Within optB88-vdW, HfSSe (space group P3m1) is found to have a mean atomic volume of 24.0 Å³ per atom.